{"formula": "MnNiS4", "sg": "Imma, No. 74", "xc": "HISS", "remark": "not the ground state", "D(E) averaged from about 0.4 eV below to about 0.4 eV above E_F [states/eV per atom]": 0.091, "spin polarization ratio near the Fermi energy [%]": 98.57, "maximum atom-resolved spin moment [Bohr magnetons]": 3.566}